First-principles data

r2SCAN gives Y4P3Se (I4/mmm) a rigidity modulus of 64 GPa and an elastic modulus of 155 GPa.
r2SCAN gives monoclinic Ca₂Pd₂Ge (#15) a rigidity modulus of 28 GPa and an elastic modulus of 73 GPa.
r2SCAN predicts that orthorhombic KSi₃As₃ (#55) has a rigidity modulus of 21 GPa and an elastic modulus of 51 GPa.
r2SCAN gives SrCaP2 (P-62m) a rigidity modulus of 28 GPa and an elastic modulus of 72 GPa.
r2SCAN+rVV10 gives cubic KBi₂ (#227) a rigidity modulus of 9 GPa and an elastic modulus of 25 GPa.
r2SCAN+rVV10 gives orthorhombic CaSn₂O₃ (#62) a rigidity modulus of 19 GPa and an elastic modulus of 48 GPa.
r2SCAN+rVV10 predicts that orthorhombic La₂Ni₂Si (#71) has a rigidity modulus of 23 GPa and an elastic modulus of 62 GPa.
r2SCAN+rVV10 predicts that rhombohedral Tl₃AsS₃ (#160) has a rigidity modulus of 10 GPa and an elastic modulus of 26 GPa.
r2SCAN gives tetragonal CuCd₂GaSe₄ (#121) a rigidity modulus of 21 GPa and an elastic modulus of 56 GPa.
r2SCAN predicts that trigonal Sc₄In₂O₉ (#165) has a rigidity modulus of 79 GPa and an elastic modulus of 208 GPa.
r2SCAN gives tetragonal Li₂SrGeO₄ (lithium strontium germanate) (#121) a rigidity modulus of 51 GPa and an elastic modulus of 129 GPa.
r2SCAN+U predicts that Sr2Mo3O8 (P63mc) has a rigidity modulus of 34 GPa and an elastic modulus of 93 GPa.
r2SCAN gives Y4Ni3Ge (Pmm2) a rigidity modulus of 25 GPa and an elastic modulus of 67 GPa.
r2SCAN predicts that tetragonal MgAg₆Sn (#123) has a rigidity modulus of 23 GPa and an elastic modulus of 63 GPa.
r2SCAN gives orthorhombic HfNbAs (#62) a rigidity modulus of 93 GPa and an elastic modulus of 236 GPa.
r2SCAN+rVV10 gives tetragonal K₂ZnSnTe₄ (#121) a rigidity modulus of 14 GPa and an elastic modulus of 35 GPa.